First-principles data

orthorhombic CGe9 (1 0 0) surface (space group Imm2, no. 44), d_slab = 3.8 Å / HSE06 (remark: doubtful: it includes the strain energy of another functional's geometry) / γ_surf: 0.77 J/m2
trigonal As2Ga3Sb (10-10) surface (space group P31m, no. 157), d_slab = 6.2 Å / PBEsol / IP: 5.18 eV
CaCd2Cu9, thin film exposing the (100) face, film thickness ~8 Å / r2SCAN (remark: doubtful) / electronic density of states near the Fermi level (within about 0.2 eV): 0.342 states/eV per atom
tetragonal C5GeSi6 (space group P-4m2, no. 115), neutral vacancy on the C sublattice (VC) (site 3 of 3), 48-atom supercell / PBEsol+D3(BJ) (remark: doubtful: the cell's symmetry or starting geometry may have kept it from a lower structure) / electronic density of states near the Fermi level (within about 0.4 eV): 0.167 states/eV per atom
monoclinic AsCd4Mg4S2Te5 (space group C2, no. 5), two widely spaced dopants / r2SCAN+D3(BJ)-ATM / net μ_spin per cell: 1.987 μB / largest local magnetic moment (spin contribution): 0.434 μB
Sn7ZnO8 (space group Amm2), Al substituting for Sn (site 2 of 5), 1 in 14 / rVV10 / substitution energy E_sub: -1.43 eV
tetragonal OZn (1 1 0) surface (space group I4/m, no. 87), d_slab = 17.4 Å / HSE06 / γ_surf: 0.50 J/m2
monoclinic HfN5Zr5 (1 0 0) surface (space group C2/m, no. 12), d_slab = 14.5 Å / r2SCAN / E_vac − E_F: 2.89 eV
YZr4N4 (space group I4/m) / r2SCAN+D3(BJ)-ATM / electronic density of states near the Fermi level (within about 0.2 eV): 0.327 states/eV per atom
monoclinic Br3Cs2I2Tl3 (space group C2/m, no. 12) / HSE06 / calculated bandgap energy: 3.53 eV
rhombohedral AlCuSe2 (11-20) surface (space group R3m, no. 160), d_slab = 11.9 Å / PBEsol / IP: 4.88 eV
Ba4MnTaO8 (space group Cmmm) / r2SCAN / lattice parameter a: 5.818 Å / lattice parameter b: 13.14 Å / unit-cell parameter c: 5.806 Å